ScCdMgN (space group #6), Pm site ordering, fraction of unlike pairs = 33%; HISS; calculated band gap 0.20 eV